Computed values

compound  symmetry  system  functional  calculated band gap [eV]
Ta10PdPt  No. 12  -  DFT-LDA  0.0
Sc3AlO  No. 221  at the lattice parameters of Sc3GaO  HISS+SOC  0.0
SrPd2Ga3  No. 191  -  r2SCAN meta-GGA  0.0
SrCaPt2Ge6  No. 38  -  HSE06 hybrid DFT  0.0